According to r²SCAN ΔSCF on r²SCAN+rVV10 geometries, a C atom (in CO; bonded to O, and to Ir of the surface; one of 2 alike) of reacted W(CO)6 (split into C4O4W (on Ir and O) and 2 × CO (on Ir)) on (2×2) phase of fcc-site O on Ir(111) at 1/4 ML coverage (surface coverage 0.98 nm⁻²) (remark: its lab check passed, but had no case like this; other products may be lower) has a core-level C 1s binding energy (from the Fermi level, calibrated to one measured line) of 286.11 eV. At the RPBE ΔSCF on r²SCAN+rVV10 geometries level, a C atom (bonded to H and 2 C, and to W of the surface; C-C 1.43 to 1.46 Å, C-surface W 2.52 Å; one of 3 alike) of intact adsorbed benzene on clean W(110) (surface coverage 0.88 nm⁻²) (remark: its lab check passed, but had no case like this) shows a core-level C 1s binding energy (from the Fermi level, calibrated to one measured line) of 284.52 eV. According to r²SCAN ΔSCF on r²SCAN+rVV10 geometries, a C atom (bonded to 2 H and 2 C) of intact adsorbed Si(nPr)Cl3 on amorphous Al$_2$O$_3$ surface at a coverage of 7.2 OH per nm² (surface coverage 0.90 nm⁻²) (remark: its lab check passed, but had no case like this; one small patch, and a learned potential made the glass; the surface is metastable, as it has a lower form; at best metastable, as a reacted form is lower; a bond of the surface opens) has a core-level C 1s binding energy (from the vacuum level of the adsorbate-free surface, calibrated to one measured line) of 290.00 eV. According to PBEsol ΔSCF on r²SCAN+rVV10 geometries, a C atom (in CH3; bonded to 3 H, and to Si of the surface; one of 2 alike) of reacted InMe3 (split into CH3In (on Si) and 2 × CH3 (on Si)) on bare Si(100), with buckled dimers (p(2×2)) (coverage 0.85 per nm²) (remark: its lab check passed, but had no case like this; other products may be lower) has a core-level C 1s binding energy (from the vacuum level of the adsorbate-free surface, calibrated to one measured line) of 288.99 eV.